Crystal; Symmetry; System; Functional; Remark; Result
tetragonal Cs2IN3; #127; -; TASK; doubtful; reciprocal of the direction-averaged inverse hole effective mass 5.489 m_e
monoclinic C2H4O2SSe; #7; -3% uniaxial strain along [010]; r2SCAN+D3(BJ); doubtful; reciprocal of the direction-averaged inverse hole effective mass 1.596 m_e
Cu2ZnTiS4; I-4; -; optB88-vdW; -; "reciprocal of the direction-averaged inverse hole effective mass 1.181 m_e; isotropic shear modulus μ (Hill approximation) 19.57 GPa; Young's modulus (Voigt–Reuss–Hill average) 54.32 GPa; elastic constant C11 98.61 GPa; elastic constant C12 69.47 GPa"
Y2PtZnO6; R-3; -; r2SCAN meta-GGA; -; reciprocal of the direction-averaged inverse hole effective mass 1.474 m_e
cubic LaO6Sn2Ta; #225; -; vdW-DF-C09; -; reciprocal of the direction-averaged inverse hole effective mass 0.447 m_e
trigonal BaSn2Te3; #164; P3m1 order with 33% unlike pairs; vdW-DF3-opt1; -; reciprocal of the direction-averaged inverse hole effective mass 0.235 m_e
InGa4AlSb6; Pmm2; -; MS0; doubtful: the gap is so narrow that the bands may be inverted; reciprocal of the direction-averaged inverse hole effective mass 0.057 m_e
rhombohedral Cl6KNaSr2; #146; -0.8% biaxial strain in the (10-10) plane; OFR2; doubtful; reciprocal of the direction-averaged inverse hole effective mass 1.808 m_e
orthorhombic ScNbO4 (scandium niobate); #65; +0.8% uniaxial strain along [100]; r2SCAN meta-GGA; -; "reciprocal of the direction-averaged inverse hole effective mass 2.095 m_e; energy difference ΔE with respect to the unstrained lattice 0.913 meV atom⁻¹; uniaxial stress (tension positive) 3.503 GPa"
triclinic C9H11ClN2O; #2; at 1.5 GPa; rVV10; doubtful; reciprocal of the direction-averaged inverse hole effective mass 1.673 m_e
monoclinic CN4SiSr2; #12; -; DFT (PBEsol); -; "reciprocal of the direction-averaged inverse hole effective mass 1.200 m_e; isotropic shear modulus μ (Hill approximation) 16.84 GPa; Young's modulus (Voigt–Reuss–Hill average) 44.73 GPa; Poisson's ratio (Hill) 0.328; isotropic aggregate V_P 4.544 km/s"
tetragonal Ca2O4Ti; #91; -; DFT (PBEsol); doubtful; reciprocal of the direction-averaged inverse hole effective mass 2.003 m_e
Ca2GeS3; C2/c; -; SOGGA; -; "reciprocal of the direction-averaged inverse hole effective mass 0.753 m_e; median optical transition energy 4.568 eV"
Yb2O2Se; P-3m1; at 3 GPa; r2SCAN-L; 4f levels left out; reciprocal of the direction-averaged inverse hole effective mass 0.644 m_e
rhombohedral BiCs2I6In; #146; +2.25% shear strain between [1-100] and [0001]; mTASK; doubtful: the cells may differ in a second way, such as a distortion that only some of them made, so their differences needn't come from the stated change; reciprocal of the direction-averaged inverse hole effective mass 0.091 m_e
Ge3Si3N8; C2; -; GLLB-SC; doubtful; reciprocal of the direction-averaged inverse hole effective mass 1.551 m_e